First-principles data

Q: What does r2SCAN+rVV10 give for a surface Si atom (bonded to 3 Si, and to In of the adsorbate; 1.2 Å below the adsorbate-free surface's top heavy atom; one of 2 alike) beside reacted InMe3 (split into CH3In (on Si) and 2 × CH3 (on Si)) on Si(100)-(2×1), with one H on each dimer atom (coverage 0.85 per nm²) (remark: other products may be lower)?
A: The d_min(Si–Si) is 2.34 Å, the max. Si-Si bond distance is 2.38 Å and the silicon–indium bond distance to the adsorbate is 2.56 Å.